Within PBEsol, tetragonal Ca-Mg-Pt-Al compound CaMgPt<sub>2</sub>Al (I-4m2, no. 119) is found to have a computed band gap E<sub>g</sub> of 0.00 eV.

A (100)-oriented surface of monoclinic thallium iron selenide (TlFeSe<sub>2</sub>) (C2/m, no. 12) (10.3 Å thick film) was studied in HISS (remark: not the ground state; doubtful), where its computed band gap E<sub>g</sub> equals 0.68 eV. In experiments on bulk TlFeSe2 (C2/m), the band gap is 0.68 eV (electrical conductivity vs temperature).

Within HSEsol+SOC, a free-standing 2D crystal of monoclinic Hf<sub>3</sub>Zr<sub>2</sub>S<sub>2</sub>Se<sub>8</sub> (Cm, no. 8) (1 ML) is found to have a computed band gap E<sub>g</sub> of 1.16 eV.

Within HSEsol, rhombohedral SnGeSeTe (R3m, no. 160) is found to have a computed band gap E<sub>g</sub> of 0.61 eV.

Within HISS, monoclinic cesium barium iodide (Cs<sub>2</sub>BaI<sub>4</sub>) (C2/m, no. 12) is found to have a computed band gap E<sub>g</sub> of 4.71 eV.

A (11-20)-oriented surface of rhombohedral Sc-Au-Ag-Ga compound Sc<sub>4</sub>Au<sub>2</sub>AgGa (R-3m, no. 166) (11.9 Å thick film) was studied in HSE06, where its computed band gap E<sub>g</sub> equals 0.00 eV.

A (110)-oriented surface of cubic La-Y-Ag compound LaYAg<sub>2</sub> (Fm-3m, no. 225) (5.2 Å thick film) was studied in HSE06, where its computed band gap E<sub>g</sub> equals 0.00 eV.

A (001)-oriented surface of cubic Sb<sub>5</sub>Se<sub>8</sub> (F-43m, no. 216) (17.5 Å thick film) was studied in HSEsol, where its computed band gap E<sub>g</sub> equals 0.00 eV.

Within HSE06, the (010) surface of Ag5F6 (C2/m) (9.7 Å film) is found to have a computed band gap E<sub>g</sub> of 0.00 eV.

A (001)-oriented surface of cubic CoAsTe (P2<sub>1</sub>3, no. 198) (8.9 Å thick film) was studied in r2SCAN, where its computed band gap E<sub>g</sub> equals 0.24 eV.

Within LC-ωPBE, AgGaSe2 (P-4m2) is found to have a computed band gap E<sub>g</sub> of 5.66 eV. When AgGaSe2 (chalcopyrite, I-42d) is measured, the band gap is 1.83 eV (300 K).

Within HSE06, a film with its surfaces parallel to the (010) planes of barium zinc phosphide (BaZnP) (thickness t ≈ 12 Å (ordered-cell indices), Hg substitution at the outermost Zn sites) is found to have a computed band gap E<sub>g</sub> of 0.67 eV.